Simulation summary

the reactant complex of the gas-phase protolysis SiH2I2 + (CH3)2NNH2 → SiHI2NHN(CH3)2 + H2, singlet; ωB97X-D3(BJ); internuclear distance R(H–H) of the bond created by the reaction 2.11 Å; H–H Mayer bond order (bond formed in the reaction) 0.00
beta-Si₃N₄, niobium on the silicon site (NbSi), charge -1, spin 1, about Cs symmetry, nucleus: Si with 4 N at 1.67 to 1.73 Å, 3.18 Å from the atom with the most spin; DD-PBE0 on HSE06 geometries; net unpaired spin inside the atomic Voronoi polyhedron 0.010 electrons
hydroxylated m-HfO₂(1̄11) slab carrying 2.3 terminal OH and 2.3 bridging OH groups per square nanometre, reaction O-H* + BCl3 → O-BCl2* + HCl (first ligand exchange), 1.31 nm² cell; HSE06-D3(BJ)//r2SCAN+rVV10 (remark: r2SCAN+rVV10 missed its lab check on barriers; a higher saddle may lie on the way; other bonds change too; the path ends above the lowest product, and the step's own rise may be far lower; the saddle may be that of another motion); overall barrier height including desorption, max(E_j − E_i) over all states i and later states j 1.26 eV
ZrSSe (S-Zr-Se upward) stacked on GaSe in the AbbA BcA configuration, sites lettered from the bottom, anions in capitals, strained to a common lattice; r2SCAN+rVV10 (remark: not checked against measurements); energy of the top of the valence band measured from the vacuum level on the upper side, at 0.18 of the distance from Γ to K -6.080 eV; contribution of layer 1 from the bottom to the valence band maximum 88 %; contribution of layer 2 from the bottom to the valence band maximum 12 %; E_CBM(M) − E_vac (top side) -5.216 eV; layer 1 contribution to the CBM (layers counted from the bottom) 1 %; layer 2 contribution to the CBM (layers counted from the bottom) 99 %
a bilayer of WSSe (S-W-Se from the bottom) on WSSe (Se-W-S from the bottom) in AbA BcB stacking, at -2% biaxial strain, sites lettered from the bottom, anions in capitals; optB86b-vdW (remark: not checked against measurements); potential step (top vacuum minus bottom vacuum) -62.8 mV; rigid-layer shear mode frequency 15.9 cm⁻¹; interlayer breathing frequency ω_LB in the rigid-layer model 27.0 cm⁻¹; splitting between the two highest valence bands at K 66 meV; site-averaged interlayer electrostatic potential difference φ_upper − φ_lower -61.3 mV
α-cristobalite SiO₂(101) surface with 4.9 single silanol groups per nm², band of the O-H stretch of hydrogen-bonded OH bonded to Si (the highest in wavenumber of 4 such; one mode per cell) at the reacting site before the step Si-O-H* + HfCl4 → Si-O-HfCl3* + HCl (earlier: SiCl4 binds at O-H and loses Cl as HCl, then H2O replaces the grafted group's Cl with OH, releasing HCl (three times)), 1.6 nm² cell; GGA-PBEsol (remark: such values missed their lab check in r2SCAN+rVV10); harmonic frequency ω 3359 cm⁻¹
diamond cubic Si, substitutional zinc adjacent to an interstitial chromium atom (Zn_Si–Crᵢ), charge 0, spin 2, about Cs symmetry, nucleus: Cr with 1 Zn at 2.45 Å and 9 Si at 2.54 to 2.84 Å, part of the defect and with the most spin; DD-PBE0 on HSE06 geometries (remark: not checked against measurements); ⁵³Cr quadrupolar coupling constant C_Q 12.2 MHz
reaction Ru(C2H5)Cp(CO)2* → RuCp(CO)2* + C2H5* on Ru(10-15) precovered with 4.1 C2H5 per nm², 1.69 nm² cell; rev-vdW-DF2 (remark: this method missed its lab check on clean surfaces' barriers; it binds differently on the clean surface); transition-state destabilization relative to the clean surface, both energies referenced to the gas (positive = less stable) 1.08 eV